Computed values

1. tantalum(IV) carbide (TaC) (P63mc, no. 186), on the lattice of TaN: DFT (LDA) density of states within about 0.2 eV of the Fermi level 0.750 states/eV per atom
2. Ta4Re3 (I4/mmm): DFT-PBEsol density of states within about 0.2 eV of the Fermi level 0.214 states/eV per atom
3. CuGe6Y2 (Amm2, no. 38), +1% uniaxial strain along [010]: DFT-r2SCAN density of states within about 0.2 eV of the Fermi level 0.221 states/eV per atom, energy relative to the unstrained cell 0.763 meV/atom, uniaxial stress, positive in tension 1.351 GPa
4. C2GaSeTi4 (P-6m2, no. 187): LDA+U density of states within about 0.2 eV of the Fermi level 0.268 states/eV per atom
5. Gd3NSn (Pm-3m, no. 221): optPBE-vdW density of states within about 0.2 eV of the Fermi level 1.152 states/eV per atom, spin polarisation near the Fermi level -52.36 %, largest spin moment on one atom 6.771 μB
6. Au7Ni2 (P-31m, no. 162), -1.5% uniaxial strain along [1-100], other dimensions held: DFT-PBEsol density of states within about 0.2 eV of the Fermi level 0.598 states/eV per atom, energy relative to the unstrained cell 2.719 meV/atom, uniaxial stress, positive in tension -3.803 GPa
7. HfNbSe3Te (P3m1, no. 156): DFT-HSE06 density of states within about 0.2 eV of the Fermi level 0.412 states/eV per atom
8. Mn2Fe3Pd2Ni3 (P4/mmm): HISS density of states within about 0.2 eV of the Fermi level 0.263 states/eV per atom, spin polarisation near the Fermi level -23.25 %, largest spin moment on one atom 4.168 μB
9. RuAgP (F-43m): WC density of states within about 0.2 eV of the Fermi level 0.547 states/eV per atom, mean Fermi velocity 5.604 10⁵ m/s
10. In3B2NAs4 (Imm2): DFT-HSE06 density of states within about 0.2 eV of the Fermi level 0.109 states/eV per atom
11. Al3Se2 (R-3m, no. 166): LAK density of states within about 0.2 eV of the Fermi level 0.278 states/eV per atom
12. NbW2Mo4 (C2/m), at 12 GPa: r2SCAN+rVV10 density of states within about 0.2 eV of the Fermi level 0.442 states/eV per atom
13. FeLa2MgS6 (R-3, no. 148): DFT-r2SCAN density of states within about 0.2 eV of the Fermi level 0.228 states/eV per atom, spin polarisation near the Fermi level 73.06 %, largest spin moment on one atom 3.480 μB
14. SeTe5Ti3 (P3m1, no. 156), +3% shear strain between [1-100] and [11-20]: mBEEF density of states within about 0.2 eV of the Fermi level 0.403 states/eV per atom
15. RuScZn5 (P4/mmm, no. 123), -2.4% biaxial strain in the (001) plane: DFT-PBEsol density of states within about 0.2 eV of the Fermi level 0.614 states/eV per atom, energy relative to the unstrained cell 4.374 meV/atom, mean in-plane stress, positive in tension -1.652 GPa
16. CdNi4Y (F-43m, no. 216), +1% biaxial strain in the (001) plane: DFT-PBEsol density of states within about 0.2 eV of the Fermi level 0.760 states/eV per atom, energy relative to the unstrained cell 1.792 meV/atom, mean in-plane stress, positive in tension 2.221 GPa
17. LuNi3Si2 (P6/mmm, no. 191), +1% biaxial strain in the (0001) plane: DFT-PBEsol density of states within about 0.2 eV of the Fermi level 0.653 states/eV per atom, energy relative to the unstrained cell 2.124 meV/atom, mean in-plane stress, positive in tension 2.940 GPa
18. CsFe2As2 (I4/mmm): DFT-r2SCAN density of states within about 0.2 eV of the Fermi level 0.586 states/eV per atom, spin polarisation near the Fermi level 50.54 %, largest spin moment on one atom 1.792 μB
19. OSc2Y6 (Fm-3m, no. 225): DFT (LDA) density of states within about 0.2 eV of the Fermi level 1.329 states/eV per atom
20. A15 elemental tantalum: mTASK density of states within about 0.2 eV of the Fermi level 0.629 states/eV per atom
21. FeGaTi (I4mm, no. 107), on the lattice of VFeGa: DFT-r2SCAN density of states within about 0.2 eV of the Fermi level 0.858 states/eV per atom, mean Fermi velocity 2.236 10⁵ m/s, shear modulus (Hill average) 83.59 GPa, Young's modulus (Hill average) 224.4 GPa, elastic constant C11 361.6 GPa, elastic constant C12 158.3 GPa
22. N4Ti3V (Cmmm, no. 65), -1.5% biaxial strain in the (001) plane: rSCAN density of states within about 0.2 eV of the Fermi level 0.460 states/eV per atom
23. Co3Fe3MnPt (P4mm, no. 99), -1% biaxial strain in the (001) plane: DFT (LDA) (remark: not the ground state; doubtful) density of states within about 0.2 eV of the Fermi level 1.162 states/eV per atom, spin polarisation near the Fermi level 23.19 %, largest spin moment on one atom 2.297 μB, magnetocrystalline anisotropy (positive for an easy axis) 0.283 meV/atom, magnetocrystalline anisotropy per volume (positive for an easy axis) 4.319 MJ/m³, orbital moment of the most magnetic element 0.084 μB
24. Ag7Pb3 (C2/m), at 2.5 GPa: DFT-PBEsol density of states within about 0.2 eV of the Fermi level 0.302 states/eV per atom